First-principles data

| Formula | System | Theory | Remark | Thermochemical threshold at 0 K [eV] |
|---|---|---|---|---|
| SiF2(NCO) + F⁺ + 2e⁻ channel in the electron ionization of gas-phase SiF3(NCO) | - | CCSD(T)//ωB97X-D3(BJ) | not checked against measurements | 24.39 |
| GeH2Cl + F⁺ + 2e⁻ channel in the electron ionization of gas-phase GeH2FCl | - | B2GP-PLYP-D3(BJ)//ωB97X-D3(BJ) | not checked against measurements | 22.75 |
| gas-phase dissociative electron attachment e⁻ + GaMe(hfac) → Ga(hfac) + CH3⁻ | hfac: hexafluoroacetylacetonato | PBE0-D3(BJ)//ωB97X-D3(BJ) | not checked against measurements | 1.53 |
| gas-phase negative ion formation via e⁻ + CrOF3 → CrOF2⁻ + F | - | ωB97M-V//ωB97X-D3(BJ) | not checked against measurements; unsure, as CCSD(T) disagrees; the double hybrid and the other functionals disagree | 0.95 |